PtFe4 (I4/m)
functional: WC
volume: 12.3 Å3/atom

NiFe3 (Immm)
functional: EAM (force field)
volume: 11.7 Å3/atom

TiCaCl6 (R-3)
functional: DFT (LDA)
volume: 22.8 Å3/atom

Pd4ZrHf3Ge4 (Pm), +1% biaxial strain in the (001) plane
functional: optB88-vdW
volume: 17.5 Å3/atom

Rh4Sb4SeS3 (R3)
functional: SevenNet-0 (machine-learned potential)
volume: 19.3 Å3/atom

Sn4Ag3Co5Zr4 (P-43m)
functional: DFT (PBEsol)
volume: 16.4 Å3/atom

C20Cl14N4 (P-1), at 3 GPa
functional: HSE06+D3
volume: 15.0 Å3/atom

TaScO4 (P21)
functional: DFT (r2SCAN)
volume: 10.9 Å3/atom